Calculated properties

Formula  Symmetry  Case  Theory  Remark  Bond length d of the most stretched Rh–Rh pair at a tensile strain of 0% [Å]  Bond length d of the most stretched Rh–Rh pair at a tensile strain of 1% [Å]  Bond length d of the most stretched Rh–Rh pair at a tensile strain of 2.5% [Å]  Bond length d of the most stretched Rh–Rh pair at a tensile strain of 5% [Å]  Bond length d of the most stretched Rh–Rh pair at a tensile strain of 7.5% [Å]
Rh  Fm-3m  under a constant hydrostatic pressure of 4 GPa, in tension along [111], other stresses relaxed, stress and strain counted from the hydrostatic state  r2SCAN meta-GGA  run without spin, though a magnetic state lies lower at the highest stress  2.675  2.691  2.715  2.757  2.799